First-principles data

We ran the DFT code (rVV10) on Cu on Al in CHA-type silica with 3 Ge and found that its binding of CO is 135 kJ/mol, its binding of N2 is 60.3 kJ/mol, its binding of CO2 is 41.6 kJ/mol and its largest sphere that passes is 3.1 Å.